Calculated properties

Au1 Bi1 Br6 Cs2 (space group P4/mmm), at 3 GPa | r²SCAN (remark: doubtful) | near-Fermi-level density of states (DOS, window half-width ≈ 0.2 eV): 0.135 states/eV per atom
Cd7 S3 Se2 Te2 (space group Imm2) | PBE+D3(BJ) | effective mass of electrons: 0.07 m0